First-principles data

WRhNi6 (I4/mmm, no. 139), (100) slab, 9.1 Å thick film; HSE06 (remark: doubtful); work function 4.48 eV